DFT results

1. amorphous SiO2 functionalized with Si-CH3 at 4.1 groups per nm², etch step (*O)2Si(CH3)2 + HCl(g) → (*O)SiCl(CH3)2 + *OH (HCl breaking the Si-O back bond), 1.45 nm² slab cell, reaction at the Si with starting bonds of 1.64 and 1.65 Å to O and 1.84 and 1.85 Å to C, of which the 1.65 Å one is cleaved: transition-state theory on HSE06-D3(BJ)//r2SCAN+rVV10 (remark: r2SCAN+rVV10 missed its lab check on barriers; may include the release of crowding strain; one patch of a glass that a learned potential made; one site of one small amorphous model) log10(r/s⁻¹) for barrier crossing per vacant site from the gas at 1 Torr and 25 °C -17.6, log10(r/s⁻¹) for barrier crossing per vacant site from the gas at 1 Torr and 250 °C -9.0, log10(r/s⁻¹) for barrier crossing per vacant site from the gas at 1 Torr and 600 °C -4.4, log10 of the elementary-step rate constant in s⁻¹ from the adsorbed state at T = 25 °C -13.5, log10 of the elementary-step rate constant in s⁻¹ from the adsorbed state at T = 250 °C -2.8, log10 of the elementary-step rate constant in s⁻¹ from the adsorbed state at T = 600 °C 2.8